{"formula": "hexagonal Sc₂MgC₂", "sg": "P6̄m2", "case": "-0.5% isotropic strain within the (0001) plane", "xc": "MACE-MPA-0 (machine-learned potential)", "lowest zone-center optical phonon frequency (negative if imaginary) [cm⁻¹]": 21.45}
{"formula": "CuAu-ordered In₀.₅Ga₀.₅P", "sg": "P4̄m2", "xc": "GGA-PBEsol", "lowest zone-center optical phonon frequency (negative if imaginary) [cm⁻¹]": 78.98}
{"formula": "cubic titanium disulphide", "sg": "Fd3̄m", "xc": "GFN1-xTB (tight binding)", "lowest zone-center optical phonon frequency (negative if imaginary) [cm⁻¹]": 22.51}
{"formula": "orthorhombic ordered Sn₀.₅Ge₀.₅O₂", "sg": "Cmmm", "xc": "PET-OMat-S+D3(BJ) (machine-learned potential)", "lowest zone-center optical phonon frequency (negative if imaginary) [cm⁻¹]": 87.73}
{"formula": "tetragonal Al₂Ir", "sg": "P4/mmm", "xc": "r²SCAN", "lowest zone-center optical phonon frequency (negative if imaginary) [cm⁻¹]": 196.9}
{"formula": "hexagonal ordered W₀.₅Mo₀.₅S₂", "sg": "P6̄m2", "case": "+2.25% isotropic strain within the (0001) plane", "xc": "PBE+D3(BJ)", "lowest zone-center optical phonon frequency (negative if imaginary) [cm⁻¹]": 30.87, "average electronic part of the relative permittivity": 12.54}
{"formula": "trigonal AgLaOSe", "sg": "P3m1", "case": "with the lattice vectors of LaAgOTe", "xc": "SevenNet-l3i5+D3(BJ) (machine-learned potential)", "lowest zone-center optical phonon frequency (negative if imaginary) [cm⁻¹]": 40.67}
{"formula": "C11b AlCr₂", "sg": "I4/mmm", "xc": "CHGNet 0.3.0 (machine-learned potential)", "lowest zone-center optical phonon frequency (negative if imaginary) [cm⁻¹]": 174.6}
{"formula": "trigonal ordered CdS₀.₅Se₀.₅", "sg": "P3m1", "case": "at 2 GPa", "xc": "GGA-PBEsol", "lowest zone-center optical phonon frequency (negative if imaginary) [cm⁻¹]": 34.88}
{"formula": "L12 Rh₃Ta", "xc": "GGA-PBE", "lowest zone-center optical phonon frequency (negative if imaginary) [cm⁻¹]": 121.3}
{"formula": "γ-VH2", "sg": "Fm-3m", "xc": "DFT-LDA", "lowest zone-center optical phonon frequency (negative if imaginary) [cm⁻¹]": 1226}
{"formula": "cubic LiTa₃", "sg": "Pm3̄n", "xc": "PET-OMat-S (machine-learned potential)", "lowest zone-center optical phonon frequency (negative if imaginary) [cm⁻¹]": 65.46}
{"formula": "SrHgTe2", "sg": "R-3m", "xc": "GGA-PBE", "lowest zone-center optical phonon frequency (negative if imaginary) [cm⁻¹]": 35.94}
{"formula": "orthorhombic PdPtNi₂", "sg": "Pmmm", "xc": "EAM (force field)", "lowest zone-center optical phonon frequency (negative if imaginary) [cm⁻¹]": 82.22}
{"formula": "monoclinic Ni₂Co₅Fe₇", "sg": "P2/m", "xc": "EAM (force field)", "lowest zone-center optical phonon frequency (negative if imaginary) [cm⁻¹]": 80.66}
{"formula": "Be3Zn3SSe5", "sg": "P3m1", "xc": "PET-OMAD-S (machine-learned potential)", "lowest zone-center optical phonon frequency (negative if imaginary) [cm⁻¹]": 38.47}
{"formula": "rhombohedral CSi₇", "sg": "R3", "xc": "GFN1-xTB (tight binding)", "lowest zone-center optical phonon frequency (negative if imaginary) [cm⁻¹]": 161.9}
{"formula": "trigonal Cd₂AsCl", "sg": "P3m1", "xc": "AM05", "lowest zone-center optical phonon frequency (negative if imaginary) [cm⁻¹]": 31.27}
{"formula": "tetragonal sodium metaantimonate", "sg": "P4/mbm", "xc": "GGA-PBEsol", "lowest zone-center optical phonon frequency (negative if imaginary) [cm⁻¹]": 103.1, "average electronic part of the relative permittivity": 4.484}
{"formula": "ReSSe", "case": "sheet, on the lattice of WSSe", "xc": "GGA-PBEsol", "lowest zone-center optical phonon frequency (negative if imaginary) [cm⁻¹]": 155.5}
{"formula": "ordered Sn₀.₅Ge₀.₅Se₂", "case": "sheet", "xc": "GGA-PBEsol", "lowest zone-center optical phonon frequency (negative if imaginary) [cm⁻¹]": 65.36}
{"formula": "Al2AsSb", "sg": "P-4m2", "xc": "MACE-MPA-0 (machine-learned potential)", "lowest zone-center optical phonon frequency (negative if imaginary) [cm⁻¹]": 81.49}
{"formula": "magnesite (MgCO3)", "sg": "R-3c", "experiment": "refractive index 1.634 (calcite type, geometric mean of ordinary (twice) and extraordinary indices), size of the birefringence 0.191 (magnesite, at 589 nm)", "xc": "GGA-PBEsol", "lowest zone-center optical phonon frequency (negative if imaginary) [cm⁻¹]": 213.4, "average electronic part of the relative permittivity": 2.792, "isotropically averaged refractive index n(λ → ∞)": 1.671, "n_e − n_o": -0.193}
{"formula": "cubic ordered Sn₀.₁₂₅Si₀.₃₇₅Ge₀.₅", "sg": "P4̄3m", "xc": "DFT-LDA", "lowest zone-center optical phonon frequency (negative if imaginary) [cm⁻¹]": 69.73}
{"formula": "trigonal In₂BSb₃", "sg": "P3̄m1", "xc": "GGA-PBEsol", "lowest zone-center optical phonon frequency (negative if imaginary) [cm⁻¹]": 14.08}
{"formula": "orthorhombic Re₃WB₈", "sg": "Imm2", "xc": "PET-OMAD-S (machine-learned potential)", "lowest zone-center optical phonon frequency (negative if imaginary) [cm⁻¹]": 144.3}
{"formula": "orthorhombic ordered Ge₀.₂₅Si₀.₇₅O₂", "sg": "Immm", "case": "-0.75% isotropic strain within the (001) plane", "xc": "GGA-PBEsol", "lowest zone-center optical phonon frequency (negative if imaginary) [cm⁻¹]": 194.5, "average electronic part of the relative permittivity": 3.631, "isotropically averaged refractive index n(λ → ∞)": 1.906}
{"formula": "3R-molybdenum(IV) sulfide", "sg": "R3m", "case": "-1.5% isotropic strain within the (0001) plane", "xc": "GFN1-xTB (tight binding)", "remark": "doubtful: it relaxed to a cell whose proportions differ from the given one's by over 8%", "lowest zone-center optical phonon frequency (negative if imaginary) [cm⁻¹]": 245.4}
{"formula": "tetragonal Hf₂PbBaO₆", "sg": "P4/mmm", "case": "-4.5% isotropic strain within the (001) plane", "xc": "MACE-MPA-0 (machine-learned potential)", "lowest zone-center optical phonon frequency (negative if imaginary) [cm⁻¹]": -129.3}
{"formula": "orthorhombic ordered Cd₀.₅Zn₀.₅Se₀.₇₅Te₀.₂₅", "sg": "Pmm2", "case": "+1.2% [001]/[010] shear strain", "xc": "Stillinger-Weber (force field)", "lowest zone-center optical phonon frequency (negative if imaginary) [cm⁻¹]": 65.19}
{"formula": "rhombohedral Fe₃Ta₃S₈", "sg": "R3̄m", "xc": "MACE-MPA-0 (machine-learned potential)", "lowest zone-center optical phonon frequency (negative if imaginary) [cm⁻¹]": -150.3}
{"formula": "CaAl2HfO6", "sg": "I-42m", "xc": "SevenNet-l3i5 (machine-learned potential)", "lowest zone-center optical phonon frequency (negative if imaginary) [cm⁻¹]": -232.1}